First-principles data

Crystal & Space group & Theory & Remark & m$_h$* (harmonic average over directions) [m₀] \\
\hline
MgGeN$_2$ & No. 156 & PW91+SOC & doubtful: the gap is so narrow that the bands may be inverted & 0.583 \\
YNbO4 & P-4m2 & DFT-PBEsol & - & 1.366 \\